Q: What does r2SCAN meta-GGA give for Cu4 Pt3 (space group I4/mmm, tetragonal)?
A: The formation energy is -0.1 eV/atom.